| compound | theory | d(P–F) at the transition state for the bond being cleaved [Å] | abs(ν_imag) at the TS, rigid slab [1/cm] | net Bader charge of the adsorbate at the transition state [e] | ZPE correction to the forward barrier [eV] |
|---|---|---|---|---|---|
| splitting of surface-bound PF2 into surface-bound PF and one fluorine adatom on the nickel/silicon-terminated (010) face of NiSi (b the shortest axis, c the longest) | rev-vdW-DF2 | 1.77 | 111 | -0.69 | -0.02 |
| elementary step PF2* + * → PF* + F* on tetragonal MoSi2(112) with Si termination | rev-vdW-DF2 | 1.76 | 115 | -0.49 | -0.03 |
| reaction PF2(a) → PF(a) + F(a) on RhSi(011) in the MnP structure with Si termination (axes b < a < c) | rev-vdW-DF2 | 1.81 | 156 | -0.24 | -0.04 |
| the reaction PF3* → PF2* + F* on Al/Co-terminated CoAl(110) | rev-vdW-DF2 | 2.54 | 100 | -0.87 | -0.05 |